Q: What does r2SCAN+rVV10 give for the etch step (*Ge)(*GeH)2GeBr + Br(g) → (*GeH)2GeBr2 + *Ge• (Br• breaking the Ge-Ge back bond) on (110) surface of germanium with one H atop every top-layer Ge atom (periodic surface cell, 1.36 nm² in area)?
A: The length of the new Ge-Br bond in the product is 2.34 Å.